{"formula": "ScZrTaV", "sg": "Pmm2", "case": "+0.75% biaxial strain in the (001) plane", "xc": "DFT (PBEsol)", "D(E) averaged from about 0.2 eV below to about 0.2 eV above E_F [states/eV per atom]": 1.095, "mean Fermi speed [10⁵ m/s]": 3.094, "strain energy [meV/atom]": 1.263, "average in-plane stress (tensile positive) [GPa]": 1.429}
{"formula": "Mo4Nb", "sg": "#139", "xc": "DFT (r2SCAN)", "remark": "doubtful", "D(E) averaged from about 0.2 eV below to about 0.2 eV above E_F [states/eV per atom]": 0.757}
{"formula": "Fe3Co3Si2", "sg": "R3m", "case": "+1% biaxial strain in the (0001) plane", "xc": "DFT-LDA", "D(E) averaged from about 0.2 eV below to about 0.2 eV above E_F [states/eV per atom]": 0.785, "spin polarisation near the Fermi level [%]": -34.56, "maximum local spin moment [μB]": 2.508, "strain energy [meV/atom]": 3.117, "average in-plane stress (tensile positive) [GPa]": 4.959}
{"formula": "CuCd2MgO4", "sg": "#156", "xc": "DFT (PBE)", "D(E) averaged from about 0.2 eV below to about 0.2 eV above E_F [states/eV per atom]": 0.458, "spin polarisation near the Fermi level [%]": -57.50, "maximum local spin moment [μB]": 0.371}
{"formula": "L21 Ni2MnSi", "xc": "PW91", "D(E) averaged from about 0.2 eV below to about 0.2 eV above E_F [states/eV per atom]": 0.647, "mean Fermi speed [10⁵ m/s]": 4.182, "spin polarisation near the Fermi level [%]": -27.61, "maximum local spin moment [μB]": 3.648}
{"formula": "Nb", "xc": "DFT-LDA", "D(E) averaged from about 0.2 eV below to about 0.2 eV above E_F [states/eV per atom]": 1.465, "mean Fermi speed [10⁵ m/s]": 5.792}
{"formula": "ordered Hf1.5Zr0.5N", "sg": "#38", "xc": "DFT (PBEsol)", "D(E) averaged from about 0.2 eV below to about 0.2 eV above E_F [states/eV per atom]": 0.436}
{"formula": "L12 Pd3La", "sg": "#221", "xc": "DFT (PBEsol)", "D(E) averaged from about 0.2 eV below to about 0.2 eV above E_F [states/eV per atom]": 0.250, "mean Fermi speed [10⁵ m/s]": 7.309}